RaTiO3 [R3m], (11-20)-oriented surface by r2SCAN+rVV10 -> surface energy 1.24 J/m2
ThSiS4 [I-42d], (310)-oriented surface by r2SCAN -> surface energy 0.43 J/m2
LaRu2B2 [Fddd], (111)-oriented surface by r2SCAN+rVV10 -> surface energy 1.88 J/m2
LaNiGa2 [Cmcm], (100)-oriented surface, no spin by r2SCAN -> surface energy 1.29 J/m2
LiLu2CuSe4 [Pm], (001) surface by r2SCAN+rVV10 -> surface energy 0.42 J/m2
potassium molybdate [C2/m], (11-2)-oriented surface by r2SCAN+rVV10 -> surface energy 0.40 J/m2
Dy3(SeO3)4F [P63mc], (10-11) surface by r2SCAN (remark: may be polar) -> surface energy 0.58 J/m2
Bi2MgTe4 [Fd-3m], (100) surface by r2SCAN+rVV10 -> surface energy 0.36 J/m2
Sr6MgTh6F30 [R-3], (21-31)-oriented surface by r2SCAN+rVV10 -> surface energy 0.77 J/m2
FeV3N4 [P63/mmc], (11-20)-oriented surface by r2SCAN -> surface energy 2.88 J/m2
FeCo2Al4 [I4/mmm], (101)-oriented surface by r2SCAN -> surface energy 1.96 J/m2
NaBa12Ag6 [Im-3], (211) surface by r2SCAN -> surface energy 0.38 J/m2
TiFeSb [P42/mmc], (100)-oriented surface by r2SCAN -> surface energy 1.28 J/m2
Zn7Mo16TcO56 [P1], (010)-oriented surface by r2SCAN -> surface energy 0.21 J/m2
La3Sc5O12 [Ia-3d], (110)-oriented surface by r2SCAN -> surface energy 1.66 J/m2
silver indium telluride [I-42d], (101)-oriented surface by r2SCAN -> surface energy 0.30 J/m2
AcRhSi3 [I4mm], (110)-oriented surface by PBEsol -> surface energy 1.34 J/m2
Ti5NbN4 [Pmmm], (120) surface by r2SCAN -> surface energy 2.18 J/m2
Bi3V2Br4 [P-1], (11-2)-oriented surface by r2SCAN+rVV10 (remark: perhaps lowered by a distortion) -> surface energy 0.40 J/m2
Sc2ZrRe5 [R-3m], (10-10) surface by r2SCAN -> surface energy 2.85 J/m2
Hf2ZrTa2Fe2Os5Ir3Al5 [C2], (11-2)-oriented surface, no spin by r2SCAN (remark: may be polar) -> surface energy 3.15 J/m2
GdCuHg10Se4S8 [P1], (110) surface by r2SCAN+rVV10 -> surface energy 0.42 J/m2
Ta20C19 [C2/m], (001)-oriented surface by r2SCAN -> surface energy 1.63 J/m2
Tl4SiCS6 [P-1], (1-20) surface by r2SCAN+rVV10 -> surface energy 0.24 J/m2